Simulation summary

Q: What does PBEsol give for Li$_2$ThN$_2$ (P-3) (under an applied pressure of 9 GPa) (remark: without LO-TO splitting)?
A: The highest zone-center phonon frequency is 616 cm-1.

Task: estimate the PBEsol result for an ultrathin sheet of TaMoTe$_4$ (isotropic in-plane strain of +3%).
Answer: density of states within about 0.2 eV of the Fermi level 0.744 states/eV per atom